Simulation summary

Li₃Ge (space group Fm-3m)
functional: LDA+SOC
DOS within ~0.2 eV of E_F: 0.329 states/eV per atom

In₂Pd₂AgAu (space group P3m1), +2% biaxial strain in the (0001) plane
functional: AM05
DOS within ~0.2 eV of E_F: 0.382 states/eV per atom

CuTa (space group Cmcm)
functional: LDA
DOS within ~0.2 eV of E_F: 0.725 states/eV per atom
mean Fermi velocity ⟨v_F⟩: 3.624 10⁵ m/s

Ti₂NiGe₂ (space group C2/m)
functional: AM05
DOS within ~0.2 eV of E_F: 0.677 states/eV per atom